At the GGA-PBEsol level, PbSi₃C₂Ge₂ [#156] shows a formation energy per atom of 0.16 eV per atom.
According to LDA, WMoO6 [Pmm2] (remark: doubtful: it includes the strain energy of another functional's geometry) has a formation energy per atom of -2.38 eV per atom.